DFT results

| formula | space group | system | functional | remark | result | measured |
|---|---|---|---|---|---|---|
| AsHgP | P3m1, #156 | - | PET-OMat-S (machine-learned potential) | doubtful: it relaxed to a cell whose proportions differ from the given one's by over 8%; without LO-TO splitting | top zone-centre optical mode 411 cm⁻¹ | - |
| S$_2$Sb$_4$Se | R$\bar{3}$m, #166 | - | MACE-MPA-0 (machine-learned potential) | doubtful: it includes the strain energy of another functional's geometry | formation energy -0.14 eV/atom | - |
| Ba$_2$INaO$_6$ | Fm$\bar{3}$m, #225 | - | BEEF-vdW | - | m$_e$* 0.52 m0 | - |
| Mo2W5 | R-3m | - | optB88-vdW | - | average volume per atom 16.1 Å³ per atom | - |
| AlGa$_4$Ir | I4/mcm, #140 | - | hybrid DFT (HSE06) | - | D(E) averaged from about 0.4 eV below to about 0.4 eV above E$_F$ 0.275 states/eV per atom; arithmetic mean of the Voigt and Reuss shear moduli 41.98 GPa; Hill-averaged Young's modulus 111.8 GPa; c$_{11}$ 173.4 GPa; c$_{12}$ 51.60 GPa; c$_{13}$ 75.53 GPa | - |
| FeB-type HfSi | Pnma | - | DFT (r2SCAN) | - | formation energy -0.86 eV/atom | formation enthalpy = -34 kcal/mol (298 K, listed as formation energy) |
| InAl3As2P2 | P3m1 | -1.5% uniaxial strain along [11-20] | DFT (PBEsol) | - | average volume per atom 22.7 Å³ per atom | - |
| AsITe | P2$_1$/m, #11 | -1.2% biaxial strain in the (100) plane | evGW@r2SCAN | - | computed minimum direct band gap 1.428 eV | - |